Formula & Symmetry & Method & Result \\
\hline
Y2RhGe2 & P4/mbm & r2SCAN & mean Bader basin volume (Y) 15.7 Å³; mean Bader basin volume (Rh) 24.5 Å³; mean Bader basin volume (Ge) 21.9 Å³ \\
Y4Au3In & P4/mmm & r2SCAN & absorption of a small sphere in water (400 to 700 nm) 22 μm²/μm³; absorption of a small sphere in water (700 to 1350 nm) 8.9 μm²/μm³ \\
ordered KBr0.75Cl0.25 & Cmmm & r²SCAN+rVV10 & theoretical least direct gap 5.11 eV \\
argyrodite Li6O(PO4)Br & - & r2SCAN & bulk modulus 64 GPa \\
Ni2IrZn8 & Cmmm & r2SCAN & absorption of a small sphere in water (400 to 700 nm) 22 μm²/μm³; absorption of a small sphere in water (700 to 1350 nm) 4.4 μm²/μm³ \\
Zn2AlAsO6 & C2/c & r2SCAN & field gradient Vzz (Zn) -2.98 ×10²¹ V/m²; field gradient's asymmetry (Zn) 0.41; quadrupole coupling size (Zn) 8.80 MHz; highest NQR line (Zn) 2.56 MHz; field gradient Vzz (Al) 1.87 ×10²¹ V/m²; field gradient's asymmetry (Al) 0.03 \\
Cs2OsS4 & P2_1/m & r²SCAN+rVV10 & energy of formation -0.80 eV per atom \\
MgBr2 & R-3m & r²SCAN+rVV10 shifted to the HSE06 gap & refractive index at long wavelengths 1.84; electronic permittivity 3.38; refractive index at 589 nm 1.87; birefringence at long wavelengths 0.025; birefringence at 589 nm 0.028; Abbe number 38 \\